We ran HSE06 with spin–orbit coupling on holes in Cs2NaTlF6 (Fm-3m) (remark: The holes are so heavy that they may hop rather than move in bands, which the calculation assumes) and found that its Seebeck coefficient S at T = 600 K and doping concentration 1e+18 cm⁻³ is 886 μV K⁻¹, its Seebeck coefficient S at T = 600 K and doping concentration 1e+19 cm⁻³ is 688 μV K⁻¹, its Seebeck coefficient S at T = 600 K and doping concentration 1e+20 cm⁻³ is 489 μV K⁻¹ and its Seebeck coefficient S at T = 600 K and doping concentration 1e+21 cm⁻³ is 290 μV K⁻¹.